Au(111) surface by RPBE with the computational hydrogen electrode => ORR overpotential 0.782 V